Task: estimate the PET-MAD-S 1.6 (machine-learned potential) result for CdGaAsS (R3m, No. 160).
Answer: formation energy -0.62 eV/atom

Q: What does LDA give for In substituting for Sn in Ca5Sn2Sb (Fmmm) (1 in 8)?
A: The density of states within about 0.4 eV of the Fermi level is 0.405 states/eV per atom.

Task: estimate the r²SCAN result for the (100) chromium diarsenide surface (C2/m, No. 12) (7.6 Å thick film).
Answer: surface energy 0.60 J/m2

Q: What does r2SCAN+rVV10 give for Zr(Ag) (site 1 of 2) in silver tetrathiophosphate (Pmn21, No. 31) (1/12 substitution) (remark: doubtful: it includes the strain energy of another functional's geometry)?
A: The substitution energy is -1.09 eV.

Task: estimate the HISS result for the (001) indium niobate surface (C2/m, No. 12) (13.3 Å thick film).
Answer: computed band gap 5.26 eV

Task: estimate the r²SCAN result for pyrochlore-type scandium disilicate.
Answer: electron effective mass 1.81 m_e

Q: What does MACE-MPA-0 (machine-learned potential) give for Mg5ZnGeO8 (Immm)?
A: The volume is 10.3 Å³/atom.

Q: What does r²SCAN give for Sn substituting for Mo in W3MoCrN5 (P3m1) (1 in 4)?
A: The substitution energy is 3.38 eV.

Task: estimate the GGA-PBEsol result for KLaSn2O6 (P4/mmm, No. 123).
Answer: volume 13.4 Å³/atom

Task: estimate the r²SCAN result for the (110) chalcopyrite copper gallium telluride surface (I-42d, No. 122) (6.4 Å thick film).
Answer: computed smallest direct gap 0.740 eV
Measurements on bulk CuGaTe2 (chalcopyrite, I-42d) find a band gap of 1.24 eV.

Task: estimate the r²SCAN result for Mg2Ga5 (I4/mmm, No. 139).
Answer: lattice constant a 8.575 Å and lattice constant c 7.059 Å
As measured, it has a = 8.627, c = 7.111 Å (Mg2Ga5 type, tI28).

Q: What does LDA give for the (11-20) Ca2SnTe3 surface (P-3m1, No. 164) (4.5 Å thick film) (remark: doubtful: it includes the strain energy of another functional's geometry)?
A: The surface energy is 0.47 J/m2.

Task: estimate the PET-OMat-S+D3(BJ) (machine-learned potential) result for Mg3CdTi4N8 (P1, No. 1).
Answer: formation energy -1.23 eV/atom

Q: What does SevenNet-l3i5 (machine-learned potential) give for Br(Te) in Pt2Se3Te (P2/m, No. 10) (1/4 substitution) (remark: doubtful: it includes the strain energy of another functional's geometry)?
A: The substitution energy is 0.22 eV.

Q: What does GGA-PBEsol give for N(i) (q = 0) in tetragonal cesium superoxide (24-atom simulation cell, Cs-rich chemical potentials)?
A: The formation energy is -1.05 eV.

Task: estimate the HSE12s result for the (001) Ir2RhAl8 surface (Immm, No. 71) (5.7 Å thick film).
Answer: work function 4.72 eV

Task: estimate the SevenNet-0 (machine-learned potential) result for N substituting for O (site 14 of 15) in Ti8O15 (P-1) (1 in 30).
Answer: substitution energy 2.72 eV

Q: What does HSE12s give for the (010) CdHg4SSe4 surface (Imm2, No. 44) (4.3 Å thick film)?
A: The ionization potential is 5.98 eV.

Q: What does r²SCAN give for Pt5SiBi (P4/mmm, No. 123) (remark: doubtful: the average over energy may be far from the value at the Fermi level itself, and can even change the other way)?
A: The density of states within about 0.4 eV of the Fermi level is 0.420 states/eV per atom.

Q: What does r²SCAN give for Rh(Pd) in pyrite-type palladium pernitride (Pa-3, No. 205) (1/8 substitution) (remark: doubtful)?
A: The substitution energy is -0.40 eV.

Task: estimate the r2SCAN+SOC result for Hf(Sc) in LaScTl2Se4 (P2/m, No. 10) (1/4 substitution) (remark: doubtful: it includes the strain energy of another functional's geometry).
Answer: substitution energy 1.68 eV

Q: What does r2SCAN+SOC give for TaPt (Pmma, No. 51)?
A: The computed band gap is 0.00 eV.
When TaPt (phase not stated) is measured, the band gap is 0 eV (a metal, no gap).

Q: What does HSE give for Mn(Cd) in cadmium silicon phosphide chalcopyrite (1/10 substitution)?
A: The substitution energy is -0.49 eV.

Q: What does HSE give for the (110) La5YAg4 surface (P4/mmm, No. 123) (7.9 Å thick film) (remark: doubtful: it includes the strain energy of another functional's geometry)?
A: The surface energy is 0.80 J/m2.

Task: estimate the HSE result for a (010) surface slab of Ca3PdCu (thickness ≈ 8 Å, indices referred to the ordered cell, La substituted for the outermost Ca).
Answer: computed band gap 0.00 eV

Q: What does SG4 give for Zr2NiPt (Pmc21, No. 26)?
A: The volume is 17.6 Å³/atom.

Task: estimate the HSE result for a neutral Sb vacancy (site 1 of 4) in Ga3Al4P3Sb4 (Cm) (42-atom cell, from the pure elements) (remark: doubtful: it includes the strain energy of another functional's geometry).
Answer: formation energy 3.56 eV

Q: What does HSE give for Hf(Gd) in GdAgSi (P-62m, No. 189) (1/9 substitution)?
A: The substitution energy is 0.87 eV.

Q: What does DSH give for N(i) (q = 0) in YWN3 (Pmc21, No. 26) (30-atom supercell)?
A: The computed widest gap near the Fermi level is 1.988 eV, the computed gap between filled and empty levels is 1.988 eV, the net spin moment of the cell is 1 μB and the largest spin moment on one atom is 0.276 μB.

Q: What does LDA (VWN) give for TaNb (R-3m, No. 166)?
A: The density of states within about 0.4 eV of the Fermi level is 0.963 states/eV per atom.

Task: estimate the r²SCAN result for the (10-11) Ce2N2Se surface (P-3m1, No. 164) (15.1 Å thick film).
Answer: ionization potential 2.78 eV

Q: What does MS-PBEl give for Sr(Ca) in alpha-ThSi2-type calcium disilicide (1/18 substitution)?
A: The density of states within about 0.4 eV of the Fermi level is 0.267 states/eV per atom.